At the DFT-PBEsol level, Cr/Pd(111) (single adatom, B step, triangular microfacet) (remark: the adatom is metastable, as it's lower once it enters or rearranges the surface) shows a distance to the nearest Pd atom at the step's foot of 2.41 angstrom, a q$_{B}$ at the foot of the step of 0.83 e and a size of the Hirshfeld local spin moment at the step foot of 3.38 μB.